First-principles data

AuLiI3 [P-1] by r2SCAN+rVV10 → theoretical band gap 0.95 eV